Computed values

At the PBE0-D3(BJ) level, the gas-phase reaction Ru(CO)4(PMe3) → Ru(CO)3(PMe3) + CO shows an interatomic distance from ruthenium to the carbon atom of the leaving ligand in the reactant of 1.922 angstrom, a total Mayer-Wiberg bond order to the leaving ligand of 0.84, a relaxed stretching force constant of the bond being broken of 256 N/m, a q_Bader(LG), reactant (LG = leaving group) of -0.26 e and a non-ZPE-corrected dissociation energy to fragments in their unrelaxed geometries of 207 kJ mol⁻¹.
According to PBE0-D3(BJ), the gas-phase reaction Ru(vtms)(CO)4 → Ru(vtms)(CO)3 + CO (vtms: vinyltrimethylsilane) has an interatomic distance from ruthenium to the carbon atom of the leaving ligand in the reactant of 1.935 angstrom, a total Mayer-Wiberg bond order to the leaving ligand of 0.79, a relaxed stretching force constant of the bond being broken of 240 N/m, a q_Bader(LG), reactant (LG = leaving group) of -0.11 e and a non-ZPE-corrected dissociation energy to fragments in their unrelaxed geometries of 203 kJ mol⁻¹.
According to PBE0-D3(BJ), the gas-phase reaction RuCp2 → RuCp + Cp has an interatomic distance from ruthenium to the carbon atom of the leaving ligand in the reactant of 2.170 angstrom, a total Mayer-Wiberg bond order to the leaving ligand of 1.74, a q_Bader(LG), reactant (LG = leaving group) of -0.31 e and a non-ZPE-corrected dissociation energy to fragments in their unrelaxed geometries of 630 kJ mol⁻¹.